Simulation summary

DFT (r2SCAN) run on silicon (Fd3̄m), interstitial Ta at the Frank partial of vacancy type, Burgers vector 1/3⟨111⟩, line along ⟨110⟩, fault plane (111), core structure: 5/7 ring, with every atom fourfold, one defect per 15.4 Å of line (remark: this method missed its lab check) finished: binding energy to the dislocation (positive = attractive) at a Fermi level 0.15 eV above the VBM = 1.62 eV, binding energy to the dislocation (positive = attractive) at a Fermi level 0.54 eV above the VBM = 1.66 eV
PBEsol ΔSCF on r2SCAN+rVV10 geometries run on pristine C54 TiSi₂(001), N atom (bonded to 2 C and Zr, and to Ti of the surface; one of 3 alike) of intact adsorbed Zr(NMe2)4, coverage 0.64 per nm² (remark: its lab check passed, but had no case like this; the thin slab distorts; the surface is metastable, as it has a lower form; a bond of the surface opens) finished: N 1s core-level binding energy relative to E_F (calibrated against one experimental peak) = 398.87 eV
r2SCAN with HSE06 band edges run on silicon carbodiimide nitride (Aea2), substitutional Ti impurity at the C site (TiC), with chemical potentials relative to the elements of -3.99 eV for Ti and 0 eV for C (remark: the host itself is unstable; the chemical potentials are unsure; not converged with the cell's size; an unsure finite-size correction; not checked against measurements) finished: E_f(q = -3, E_F = E_VBM) = 17.64 eV, E_f(q = -4, E_F = E_VBM) = 23.16 eV
binary-encounter-Bethe (BEB) theory on G0W0 levels//ωB97X-D3(BJ) run on gaseous ZrF4(PH3), name: tetrafluoro(phosphine)zirconium (remark: not checked against measurements) finished: electron-impact total ionization cross section (TICS) at 12 eV = 0.0155 Å², electron-impact total ionization cross section (TICS) at 15 eV = 0.376 Å², electron-impact total ionization cross section (TICS) at 20 eV = 2.86 Å², electron-impact total ionization cross section (TICS) at 30 eV = 6.90 Å², electron-impact total ionization cross section (TICS) at 50 eV = 10.8 Å², electron-impact total ionization cross section (TICS) at 70 eV = 12.3 Å²
hybrid DFT (HSE06) run on Si on Ga's site with added H near the interface of Si3N4 on the polar faces of GaN, 0.8 Å into the GaN from interface 1, the Ga face, (0001), of GaN against Si3N4 (remark: one site in one model; shallow levels aren't counted; its depth differs with its charge) finished: equilibrium charge state with E_F = E_VBM of GaN = 2 e, charge state with the lowest formation energy for E_F at the CBM of GaN = 0.00 e
RPBE//rev-vdW-DF2 run on SiHCl₃(ad) → SiHCl₂(ad) + Cl(ad) on Co/Si-terminated CoSi(100) precovered with CO at 3.4 × 10¹⁴ cm⁻², 1.17 nm² cell (remark: an adsorbed state may be short-lived; only an estimate, as no saddle converged) finished: E_a from the adsorbed reactant = 0.34 eV
RPBE//r2SCAN+rVV10 run on amorphous Al₂O₃ with 7.2 × 10¹⁴ F atoms/cm², etch step *AlF + *O + HF(g) + H2O(g) → *AlF-F + *O-H + H2O(g) (HF splitting its H-F bond over AlF and O, with H2O as the proton's relay), at a site with one Al that starts bonded to F at 1.78, O at 1.80, O at 1.88, O at 1.88 and O at 1.88 Å, 1.11 nm² cell (remark: not checked against measurements; a barrierless path may exist; a higher saddle may lie on the way; a lower path may exist; a surface atom is also pulled from its site; one patch of a glass that a learned potential made; one site of one small amorphous model; the saddle covers only a later part of the step; the surface is metastable, as it has a lower form) finished: kinetic barrier from the starting point of the reaction pathway = 0.06 eV, transition-state energy relative to the separated reactants = -1.75 eV, ΔE_overall (maximum of later-state minus earlier-state energy, incl. desorption) = 0.54 eV
r2SCAN on HSE06 geometries run on magnesium oxide (Fm3̄m), Sc-H pair (Sc_Mg–Hᵢ), charge +1, spin 1/2, about C3v symmetry, nucleus: O with 1 H at 1.74 Å and 6 Mg at 2.09 to 2.19 Å, 1.74 Å from the atom with the most spin (remark: this charge is never the stable one) finished: ¹⁷O quadrupole coupling constant = -1.90 MHz, Voronoi spin population of the atom = 0.167 electrons